Simulation summary

With HSE06 on r2SCAN geometries, we obtain for an In atom (bonded to 5 O; 3.59 Å from the defect) at interstitial H (charge -1; as H on metal; nearest metals Zn at 1.7 Å, In at 1.9 Å, Zn at 2.6 Å, Zn at 3.4 Å and Ga at 3.4 Å) in amorphous InGaZnO4 (remark: such values missed their lab check, which had only other elements; a learned potential made the glass; usually not the lowest form at this charge) a ¹¹⁵In NMR quadrupolar coupling parameter C_Q of 122 MHz.